Computed values

glassy InGaZnO<sub>4</sub>, O atom (neighbours Zn at 1.90 Å (which has 5 O), In at 2.04 Å (5 O), In at 2.19 Å (6 O)), quenched, defect-free, sample ID 2, 1 eV broadening applied, energy calibrant: measured ZnO peak | r²SCAN with half a core hole (remark: such values missed their lab check; a learned potential made the glass) | O K-edge onset energy (σ = 0.25 Mb): 530.98 eV | centre of gravity of the oxygen K-edge X-ray absorption spectrum over 528–548 eV: 538.51 eV | location of the 1st of 3 maxima in the O K-edge absorption cross-section: 533.3 eV | photon energy of O K-edge absorption peak 2 of 3: 537.0 eV | O K-edge XANES peak position (peak 3 of 3): 539.3 eV
amorphous indium gallium zinc oxide with an atomic ratio of In:Ga:Zn = 2:1:2, O atom (neighbours Ga at 1.93 Å (which has 4 O), Zn at 1.98 Å (4 O), Zn at 1.99 Å (5 O), In at 2.17 Å (6 O); 2.52 Å from the defect) at an O vacancy (charge 0; the missing O was bonded to 1 In, 1 Ga and 2 Zn; nearest metals Zn at 1.5 Å, Ga at 1.7 Å, In at 1.9 Å, Zn at 2.6 Å and Zn at 3.6 Å), convolved with a 1 eV broadening function, energies calibrated on the observed peak of ZnO | LAK with a full core hole on r²SCAN geometries (remark: such values missed their lab check; a learned potential made the glass) | O K-edge onset energy (σ = 0.25 Mb): 532.07 eV | centre of gravity of the oxygen K-edge X-ray absorption spectrum over 528–548 eV: 538.84 eV | location of the 1st of 2 maxima in the O K-edge absorption cross-section: 535.4 eV | photon energy of O K-edge absorption peak 2 of 2: 545.0 eV